Calculated properties

r²SCAN+rVV10 with independent particles and HSE06's gap gives LaN₂Sb (No. 15) an independent-particle electronic dielectric constant of 9.53, a spread of the absorption onset energy E_onset between polarisations of 0.40 eV, a maximum theoretical power conversion efficiency (PCE) of a solar absorber layer 500 nm thick of 13.8 % and an α(589 nm) of 3.80 per μm.